First-principles data

When a self-trapped hole in Mg2BrCl3 (R-3m) is calculated with r²SCAN+rVV10, the energy gain of the trapped state over the delocalized state is 0.65 eV, the Et − Ev is 1.85 eV, the strain energy of the distorted lattice is 1.20 eV and the hopping barrier is 0.45 eV.

We ran r²SCAN on a self-trapped electron in orthorhombic Ca2Si (remark: no self-trapped carrier was found) and found that its energy gain of the trapped state over the delocalized state is 0.00 eV.

When a self-trapped electron in HgPbP14 (Pnma) is calculated with r²SCAN (remark: no self-trapped carrier was found), the energy gain of the trapped state over the delocalized state is 0.00 eV.

When a self-trapped hole in GaAs is calculated with r²SCAN (remark: no self-trapped carrier was found), the energy gain of the trapped state over the delocalized state is 0.00 eV.

When a self-trapped hole in olivine-type Mg2SiS4 is calculated with r²SCAN, the energy gain of the trapped state over the delocalized state is 0.09 eV, the Et − Ev is 0.79 eV and the strain energy of the distorted lattice is 0.70 eV.

When a self-trapped electron in Ca2BiO2(AsO4) (Cmc21) is calculated with r²SCAN, the energy gain of the trapped state over the delocalized state is 0.82 eV, the level position below the CBM is 2.77 eV, the strain energy of the distorted lattice is 1.95 eV and the hopping barrier is 0.74 eV.

When a self-trapped electron in HgCd2S3 (Cmc21) is calculated with r²SCAN+rVV10 (remark: no self-trapped carrier was found), the energy gain of the trapped state over the delocalized state is 0.00 eV.

When a self-trapped hole in MgMoO4·H2O (P-1) is calculated with r²SCAN, the energy gain of the trapped state over the delocalized state is 0.91 eV, the Et − Ev is 3.12 eV and the strain energy of the distorted lattice is 2.21 eV.